DFT results

Compound	Case	Theory	Energy difference ΔE with respect to the unstrained lattice [meV atom⁻¹]	Tension-positive uniaxial stress [GPa]
tetragonal PbTiO3	-0.8% strain applied along the [001] axis	PBE	0.171	-0.218